Within PET-OMat-S (machine-learned potential), InGa3AlAs5 [Imm2] is found to have a θ_D from the mean sound velocity of 299.4 K.
Within GW (G0W0@r2SCAN), SiTe [Cmc21] (-2% biaxial strain in the (010) plane) is found to have a theoretical bandgap energy of 1.13 eV. As measured, unstrained SiTe (amorphous) has an optical gap of 1.24 eV (mobility edge to mobility edge transition, pump-probe reflectivity).
Within HSEsol, AlB3P2As2 [P3m1] (+1% biaxial strain in the (0001) plane) is found to have a volume per atom of 14.6 Å3/atom.
Within r2SCAN meta-GGA, PtPd3Mn4 [I4/mmm] (-3.6% uniaxial strain along [100], other dimensions held) is found to have a theoretical bandgap energy of 0.00 eV.